| Compound | Space group | Method | Result |
|---|---|---|---|
| LiZn2AlSe4 | I-4, #82 | HSE12+SOC | calculated direct band gap 3.225 eV; Voigt–Reuss–Hill shear modulus 25.25 GPa; VRH Young's modulus 65.39 GPa; stiffness matrix element C11 74.33 GPa; stiffness matrix element C12 43.21 GPa; stiffness matrix element C13 41.88 GPa |
| NiAg2CuSn2 | Immm, #71 | DFT (r2SCAN) | density of states within about 0.2 eV of the Fermi energy 0.424 states/eV per atom |